Calculated properties

CsRb2LiF4 in Imm2; PBE0; elastic Debye temperature: 182.4 K